Simulation summary

Compound & Space group & Case & Method & γ_surf [J m⁻²] \\
\hline
monoclinic Ca1 In2 Ni2(110) surface & C2/m, #12 & 11.1-Å-thick slab & MACE-MPA-0 (machine-learned potential) & 0.86 \\